Relaxed structures from a DFT study of interstitial O near the interface of amorphous Al2O3 on amorphous In3GaZn2O8

They can include metastable forms and reference structures, such as a clean host or a free molecule. Learned potentials proposed many of the starting structures, and made any amorphous part.

A periodic cell (Al104Ga20In60O317Zn40, charge -1, net moment 1 μB), relaxed in HSE06:
541
Lattice="11 11 0 -11 11 0 0 0 26.1985" pbc="T T T"
O 0.346 10.091 0.212
O 0.337 21.044 0.199
In -2.707 3.518 0.322
O 7.551 9.449 0.252
O -3.47 9.482 0.261
In -2.737 14.522 0.399
O -5.45 7.182 0.613
In 2.583 3.745 0.674
O 5.553 7.157 0.712
In 2.591 14.75 0.651
Zn -4.087 11.241 0.806
Zn 6.936 11.212 0.803
Zn -7.393 11.345 0.771
Zn 3.613 11.317 0.759
Ga -5.244 5.289 1.037
O -1.737 16.165 1.025
O -1.759 5.162 1.066
In 3.455 7.445 1.104
In -1.633 9.107 1.114
O 5.993 14.185 1.113
Ga -5.253 16.274 1.072
In 3.488 18.46 1.103
O 1.338 18.71 1.146
In -1.597 20.081 1.069
O 1.285 7.723 1.174
O -5.001 14.19 1.163
O 3.873 5.202 1.442
In 0.085 6.015 1.425
O 3.881 16.221 1.413
In 0.121 17.011 1.404
Zn 0.051 2.398 1.594
Zn 0.073 13.416 1.607
O -1.823 2.249 1.681
O -7.716 9.674 1.745
O -1.797 13.264 1.722
O 3.269 9.666 1.75
Zn -9.654 9.713 1.947
O -7.69 13.027 1.933
O 3.304 13.023 1.908
Zn 1.333 9.716 1.952
O 1.053 3.933 2.289
O 1.065 14.982 2.26
O -1.586 7.5 2.429
O -5.141 11.135 2.449
O 5.859 11.115 2.416
O -1.512 18.481 2.396
O -2.148 10.522 2.598
O 8.867 10.486 2.567
O -10.13 11.776 2.562
O 0.868 11.805 2.584
Zn -2.554 5.713 2.739
In 5.374 13.118 2.746
Zn -2.504 16.717 2.728
O -4.497 5.656 2.768
In -5.643 13.134 2.798
O -4.439 16.629 2.778
O 3.888 7.249 3.157
O -7.062 7.268 3.158
Zn 4.106 5.174 3.44
Zn 4.166 16.159 3.417
Zn -2.131 2.701 3.507
Ga -0.665 11.099 3.506
Ga 10.331 11.074 3.495
Ga -8.658 12.526 3.475
Ga 2.364 12.538 3.476
O 0.539 6.477 3.609
In -6.73 9.447 3.582
O 0.231 9.438 3.622
In 4.253 9.417 3.582
Zn -2.115 13.702 3.554
O 0.598 17.498 3.611
O 0.263 20.433 3.637
O 7.167 12.942 3.942
O -1.579 4.476 4.032
O -3.835 12.966 3.967
O -1.531 15.483 4.031
Ga -0.821 7.72 4.12
In 7.255 10.684 4.136
Ga -0.773 18.726 4.105
O -4.86 8.935 4.211
O 6.137 8.912 4.18
In -3.738 10.703 4.174
O -6.267 14.516 4.21
O 4.741 14.473 4.158
In 0.629 4.406 4.315
Zn 2.281 7.083 4.285
O -7.484 11.335 4.302
O 3.509 11.321 4.286
In 0.676 15.434 4.301
Zn 2.346 18.089 4.301
O -0.959 1.476 4.592
In -4.58 6.906 4.595
In 6.45 6.884 4.57
O -0.967 12.468 4.641
O 2.639 5.254 4.84
O 2.702 16.255 4.831
O 1.774 2.559 4.889
O 1.778 13.58 4.883
O -2.476 7.126 5.019
O -2.439 18.131 4.984
O -8.05 8.691 5.241
O 2.918 8.681 5.216
Zn 1.173 9.486 5.353
Zn 1.195 20.482 5.39
O -2.196 10.163 5.626
O 8.818 10.166 5.571
In -4.679 13.884 5.638
In 6.296 13.873 5.599
O -4.166 4.986 5.683
O -4.11 15.99 5.698
O -0.169 8.087 5.886
O -0.153 19.094 5.893
O -4.653 11.494 6.008
Zn 4.307 11.508 6.036
O 6.324 11.477 5.962
In -2.058 4.964 6.06
Zn -6.672 11.504 6.054
In -2.01 15.958 6.064
In 3.125 3.864 6.206
O 5.149 6.905 6.218
O 0.09 4.838 6.285
O -5.836 6.94 6.283
In 3.097 14.894 6.255
O 0.145 15.854 6.284
Zn 1.169 1.575 6.526
In -1.838 12.027 6.517
In 9.152 12.048 6.456
Zn 1.146 12.605 6.518
O -6.474 13.384 6.62
O 4.503 13.393 6.606
O -2.905 2.933 6.74
O 1.091 10.665 6.824
O -2.882 13.937 6.776
In -2.111 19.393 6.806
In -2.131 8.389 6.851
O -9.834 10.644 6.882
Zn 0.362 6.553 7.057
In 3.87 8.211 7.088
In -7.11 8.256 7.134
Zn 0.387 17.572 7.068
Zn -5.155 5.458 7.319
Zn -5.141 16.475 7.304
O -0.408 2.036 7.465
O -0.41 13.061 7.5
O -1.671 6.392 7.64
O -6.684 10.288 7.617
O 4.3 10.252 7.564
O -1.635 17.404 7.634
O 2.13 2.81 7.745
O 1.775 7.738 7.84
O 2.119 13.811 7.771
O 7.182 8.705 7.923
In 6.446 10.727 7.947
O 1.785 18.751 7.879
O -3.85 8.737 7.965
In -4.557 10.76 8.014
O 4.173 4.707 8.068
Ga 0.884 9.438 8.148
O 4.153 15.713 8.088
Ga 0.939 20.458 8.236
O 8.368 11.523 8.357
O -2.64 11.559 8.437
O -0.852 9.089 8.731
In -6.996 13.546 8.704
In 4.013 13.518 8.703
In 7.777 13.751 8.839
O -0.811 20.137 8.81
O -4.193 4.802 8.925
O -5.046 12.72 8.941
O 5.961 12.686 8.894
In -3.23 13.79 8.869
O -4.185 15.847 8.931
In 0.357 2.989 9.091
In 0.358 13.997 9.128
O -6.643 8.019 9.232
O 4.398 7.956 9.154
Zn -2.363 16.602 9.244
Zn -2.378 5.571 9.253
O -1.575 3.817 9.699
O 1.783 9.654 9.733
O -1.574 14.851 9.746
Zn 2.24 7.556 9.826
In 6.541 8.137 9.824
O -9.158 9.634 9.841
In 3.949 10.064 9.783
Zn 2.263 18.49 9.835
In -4.465 8.128 9.854
In -7.031 10.093 9.862
In 4.786 5.258 10.03
O 3.281 12.034 9.971
O -7.69 12.064 10.002
O 6.07 10.17 10.08
In 9.308 11.051 10.132
In 4.807 16.182 10.067
O -4.921 10.156 10.188
O -0.085 1.269 10.286
Ga -0.889 8.062 10.308
In -1.784 11.128 10.253
O 1.792 3.761 10.36
O -2.528 7.19 10.394
O -0.138 12.303 10.353
O 1.763 14.733 10.438
O -2.515 18.203 10.403
Ga -0.853 19.042 10.359
O 0.488 6.926 10.609
Zn 1.518 11.417 10.606
Zn -9.445 11.425 10.675
O 4.583 14.236 10.686
O -6.406 14.3 10.709
O 0.512 17.889 10.651
O 8.005 12.628 10.841
Zn 5.996 12.456 10.864
Zn -5.081 12.701 10.941
O -3.063 12.732 10.918
O 3.17 6.316 11.031
O -5.025 6.517 11.139
O 3.186 17.295 11.076
O 5.98 6.557 11.16
O -1.203 9.522 11.499
Ga -8.044 13.816 11.548
O -1.138 20.512 11.521
Ga 2.982 13.758 11.567
In 1.371 5.327 11.794
O 3.55 9.386 11.765
In -1.828 2.947 11.884
In -1.806 14.018 11.915
In 1.405 16.298 11.888
O -7.301 9.529 12.019
Zn -3.168 6.424 12.148
Zn -3.177 17.426 12.149
In -6.548 7.477 12.304
In 4.414 7.518 12.277
O 2.065 12.288 12.295
O -8.902 12.35 12.311
O -0.171 3.954 12.389
O -0.185 15.021 12.531
O -3.068 4.556 12.586
O 5.411 12.275 12.647
O -5.672 12.211 12.692
O -3.056 15.581 12.69
O 2.853 4.136 12.824
O -4.812 8.547 12.751
O 6.072 8.638 12.818
Zn -5.505 10.328 12.775
O 2.891 15.072 12.86
Zn 5.36 10.399 13.075
O -0.969 1.399 13.299
Ga -1.118 8.988 13.295
O -1.026 12.457 13.305
Ga -1.073 19.975 13.306
O -2.345 7.609 13.496
In 2.387 9.572 13.476
O -2.345 18.624 13.473
Ga 0.843 1.465 13.605
Ga 0.8 12.477 13.576
O 0.591 8.414 13.688
In -8.546 9.459 13.682
O 0.623 19.376 13.749
O 0.825 5.707 13.909
O 3.308 7.685 13.992
O 3.394 18.546 14.028
Al -0.065 4.235 14.104
O 0.921 16.663 14.062
O 3.837 10.898 14.249
Ga -5.113 12.967 14.239
Ga 5.939 13.056 14.194
O -5.395 14.819 14.245
Al -3.469 4.243 14.278
O 5.693 14.9 14.255
Al -3.618 15.188 14.302
Al -0.005 15.212 14.263
Zn 3.764 4.37 14.399
O 7.748 13.452 14.44
Zn 3.847 15.425 14.395
O 1.079 10.901 14.504
O -3.321 13.422 14.496
In -3.896 8.544 14.611
In 7.134 8.571 14.586
O -9.639 10.987 14.584
O 0.927 2.922 14.734
O -4.669 10.505 14.695
O 6.677 10.614 14.683
O -1.636 9.939 14.823
O 9.478 9.934 14.834
O 0.976 13.848 14.781
Al 0.717 7.106 14.876
O -1.566 4.546 14.972
Al 0.749 18.096 14.978
In -1.852 12.099 15.229
In 9.134 12.069 15.19
O -1.448 15.438 15.276
O -3.731 5.722 15.358
O -3.718 16.638 15.393
O 4.036 5.75 15.847
O -0.81 7.281 15.825
Al 3.573 7.538 15.762
O -7.955 9.395 15.75
Al -2.033 5.982 15.929
Al -7.374 7.643 15.873
O 5.598 7.677 15.889
O 4.044 16.771 15.907
O -0.809 18.262 15.864
O -5.396 7.696 15.961
O 2.968 9.365 15.978
O -5.771 12.572 15.972
O 5.394 12.638 15.977
Al -2.042 16.978 16.017
O 1.883 6.834 16.14
Al 1.622 10.567 16.129
O 1.919 17.892 16.249
O 2.995 3.538 16.291
Al -1.266 8.971 16.304
Al -9.191 10.548 16.297
Al -4.853 11.077 16.332
Al 6.298 11.142 16.294
O 3.045 14.509 16.309
Al -1.246 19.973 16.318
Al -5.237 5.87 16.399
Al 5.742 5.863 16.396
Al 1.182 2.661 16.497
O -2.945 8.49 16.631
O 8.056 8.456 16.598
Al 1.268 13.618 16.568
O -0.635 2.108 16.678
Al 2.342 5.196 16.729
O -0.592 13.051 16.705
Al 2.396 16.192 16.703
O -3.168 11.419 16.801
O 7.958 11.405 16.869
O 2.059 12.064 16.878
O -8.99 12.174 16.915
O 0.243 9.738 16.959
Al -6.476 13.883 16.98
Al 4.586 13.878 16.981
O 0.692 15.328 17.026
O 0.271 20.738 16.963
O 0.65 4.329 17.076
O -5.291 15.201 17.238
O 5.513 9.895 17.259
Al -1.213 14.64 17.278
O 5.74 15.221 17.255
Al -1.223 3.601 17.444
O -5.517 9.861 17.414
O -2.105 5.181 17.506
Al -4.484 8.29 17.505
Al 6.482 8.288 17.461
Al 3.845 9.471 17.537
O -2.11 16.224 17.619
O 3.88 7.747 17.787
O -2.955 13.929 17.771
O -7.162 7.777 17.875
O 8.033 13.925 17.866
O -4.41 17.435 17.947
O -4.375 6.441 17.973
Al -3.727 4.51 18.124
Al -3.746 15.481 18.116
O -8.431 10.296 18.232
Al -6.941 9.433 18.349
Al -3.083 12.285 18.337
O 2.644 10.272 18.438
Al 7.954 12.28 18.387
O 2.553 5.374 18.466
O 4.199 13.038 18.462
O -6.828 13.072 18.478
O 2.546 16.325 18.456
Al 0.869 9.646 18.703
Al 2.56 12.108 18.748
Al -8.493 12.173 18.748
O 1.445 13.576 18.739
Al 0.807 20.667 18.704
O 1.406 2.616 18.87
Al 2.675 17.991 18.943
Al 2.785 7.046 18.982
Al 1.136 4.416 19.129
O 1.325 7.994 19.112
O 6.456 11.66 19.115
O -0.775 14.534 19.122
Al 1.085 15.392 19.054
O -0.842 3.511 19.228
O 6.815 8.607 19.182
O -4.544 11.677 19.153
O 1.306 19.044 19.173
O -4.197 8.587 19.253
O -0.823 9.131 19.302
O -0.866 20.141 19.31
O -1.682 11.933 19.359
O 0.043 16.796 19.447
O 0.029 5.761 19.494
O 9.288 11.912 19.486
Al -0.117 12.889 19.497
Al -0.133 1.891 19.608
O 0.767 11.246 19.565
O -10.226 11.255 19.591
Al -3.782 6.864 19.699
Al -3.816 17.878 19.665
O -3.504 4.82 19.878
Al -0.319 7.469 19.909
O -3.523 15.764 19.864
Al -1.586 16.077 19.889
Al -0.36 18.473 19.912
Al -1.577 5.076 20.004
O -2.071 6.856 20.036
Al -5.943 12.606 19.981
Al 5.06 12.606 19.98
O -2.1 17.851 19.998
O -6.498 9.421 20.139
Al 6.331 10.105 20.135
Al -4.642 10.059 20.279
Al 9.392 10.34 20.324
Al -1.518 10.405 20.258
O 4.698 9.369 20.448
O -7.668 11.936 20.419
O 3.368 11.949 20.46
O 3.414 17.829 20.538
O 3.433 6.846 20.594
O 5.919 6.445 20.84
O 1.854 4.346 20.919
O -5.077 6.471 20.878
O 5.894 13.957 20.92
O 1.835 15.331 20.877
O -3.042 10.262 21.045
O -5.117 13.899 20.982
O 7.859 10.048 21.08
O 0.446 12.949 21.242
O 0.423 1.938 21.332
Al -6.199 7.835 21.285
Al -4.87 15.705 21.316
Al 6.115 15.735 21.322
Al 4.851 7.826 21.428
O -5.446 11.431 21.379
O 5.665 11.5 21.393
Al -7.235 10.541 21.482
Al 3.776 10.501 21.475
Al -10.097 11.216 21.507
Al 0.943 11.232 21.465
O 0.157 7.48 21.617
O -8.954 9.861 21.56
O 2.061 9.857 21.558
O -1.197 15.684 21.592
Al 2.919 16.533 21.615
O 0.114 18.472 21.628
O -1.204 4.652 21.679
Al 2.929 5.56 21.668
O -0.611 10.473 21.746
O 10.344 10.443 21.779
O -4.867 8.866 21.957
Al 1.371 3.142 22.111
Al 1.37 14.127 22.075
O 4.349 4.643 22.242
Al 6.46 12.852 22.25
O 4.34 15.635 22.211
Al -4.514 12.745 22.312
Al 1.683 8.184 22.421
Al 1.682 19.174 22.384
Al 0.086 5.807 22.542
O 6.15 8.482 22.479
Al 0.071 16.779 22.489
O -7.404 8.289 22.586
Al -3.474 9.644 22.635
O 3.546 8.244 22.677
Al 7.511 9.445 22.703
O -2.854 13.347 22.696
O -3.838 4.861 22.835
O 1.844 6.322 22.823
O 8.137 13.247 22.756
O -3.847 15.907 22.844
O 1.849 17.32 22.772
Al -2.213 4.061 23.009
O -8.249 13.455 23.034
O 2.759 13.46 23.015
Al -2.192 15.165 22.976
O 0.629 4.086 23.345
O 4 10.934 23.271
O -7.044 10.952 23.291
O 0.606 15.068 23.308
Al -0.584 10.037 23.428
O 1.023 11.469 23.417
Al -0.586 20.94 23.448
O -2.067 8.97 23.466
O -10.001 11.434 23.451
Al -6.873 14.455 23.541
Al 4.125 14.461 23.525
O -2.017 19.836 23.484
O -4.003 11.131 23.552
O 7.052 10.95 23.674
O -5.436 13.429 23.7
O 5.577 13.451 23.677
O -1.232 16.868 23.75
O -1.164 6.021 23.761
O 0.697 8.847 23.88
Al -8.369 11.895 23.894
Al 2.666 11.884 23.859
O 0.746 19.806 23.866
O -6.005 6.457 24.09
Al -4.454 5.788 24.243
Al -6.881 7.917 24.21
Al 8.343 12.204 24.219
O 4.909 6.372 24.269
Al 4.089 7.872 24.277
Al -5.609 10.829 24.335
Al -2.453 12.561 24.258
Al -4.506 16.774 24.265
Al -1.786 7.461 24.416
Al 5.384 10.719 24.36
Al -1.804 18.339 24.451
O -1.664 3.541 24.637
O 9.792 11.254 24.569
O -1.17 11.365 24.554
O -1.662 14.372 24.602
O -3.477 7.16 24.829
O -5.652 9.125 24.809
O -3.489 18.094 24.916
Al 0.067 3.858 24.97
O 5.24 9.088 24.998
Al 0.075 14.836 24.95
Al 0.5 0.59 25.338
Al 0.541 11.607 25.34
O -7.009 14.387 25.326
O 4.002 14.402 25.303
O 2.735 8.011 25.387
O 2.8 19.034 25.353
O 2.358 11.611 25.531
O -4.398 4.655 25.596
Al 0.959 8.427 25.645
O -8.676 11.618 25.565
O 7.445 12.764 25.637
Al -5.318 13.607 25.598
Al 5.667 13.563 25.583
O -4.415 15.596 25.598
Al 1.004 19.394 25.625
O -3.546 12.802 25.651
O 0.405 2.307 25.832
O -0.804 7.83 25.825
Al -4.492 8.233 25.816
O -5.822 11.774 25.828
O 5.171 11.758 25.798
O 0.463 13.325 25.849
O -0.748 18.741 25.797
Al 6.487 8.192 25.88
O 1.018 4.922 26.01
O 1.024 15.93 25.96
